WTa2S6 [Cm, no. 8], -1% equibiaxial strain in (001)
functional: PBE+D3(BJ)
unit cell dimension a: 5.584 angstrom
b-axis lattice constant: 9.672 angstrom
c lattice constant: 6.228 angstrom
ρ: 7.638 g/cm^3
average nearest-neighbour interatomic distance: 2.422 angstrom
minimum first-shell distance around S: 2.413 angstrom

Lu2YLaO6 [Pm, no. 6]
functional: GGA-PBE
unit cell dimension a: 5.925 angstrom
b-axis lattice constant: 3.664 angstrom
c lattice constant: 6.543 angstrom
ρ: 7.879 g/cm^3
average nearest-neighbour interatomic distance: 2.253 angstrom
β angle of the conventional unit cell: 91.04 degrees

TiZrPbSnO6 [Imm2, no. 44], -1.2% equibiaxial strain in (001)
functional: r²SCAN
unit cell dimension a: 5.551 angstrom
b-axis lattice constant: 5.610 angstrom
c lattice constant: 8.827 angstrom
ρ: 6.777 g/cm^3
average nearest-neighbour interatomic distance: 2.014 angstrom
minimum first-shell distance around O: 1.769 angstrom

ordered Ge0.5Si0.5O2 [P2_1, no. 4], at 3 GPa
functional: GGA-PBEsol
unit cell dimension a: 4.792 angstrom
b-axis lattice constant: 4.803 angstrom
c lattice constant: 6.692 angstrom
ρ: 3.552 g/cm^3
average nearest-neighbour interatomic distance: 1.666 angstrom
minimum first-shell distance around Si: 1.620 angstrom